Task: estimate the HSE06+SOC result for Zn0.25Cd0.75Se/Cd0.1875Mg0.8125Se on Zn0.25Cd0.75Se(001).
Answer: CBM of Cd0.1875Mg0.8125Se relative to Zn0.25Cd0.75Se 0.818 eV, VBM of Zn0.25Cd0.75Se relative to Cd0.1875Mg0.8125Se 0.646 eV, calculated bandgap of Zn0.25Cd0.75Se 1.54 eV and calculated bandgap of Cd0.1875Mg0.8125Se 3.00 eV

Task: estimate the DFT (r2SCAN) result for Fe2CoB2 (space group P4/mbm).
Answer: average volume per atom 8.7 Å^3/atom

Task: estimate the r²SCAN+rVV10 with HSE06 band edges result for a zinc-blende ZnTe(110)/cubic Mg2Ge(110) stack.
Answer: VBM of ZnTe relative to Mg2Ge -0.853 eV and CBM of ZnTe relative to Mg2Ge 0.759 eV

Task: estimate the r²SCAN+rVV10 result for Cmcm YGe(010) on Fm-3m NaBr(110) (remark: this method failed a lab check: work of separation).
Answer: ideal work of separation (W_sep) 0.539 J m⁻²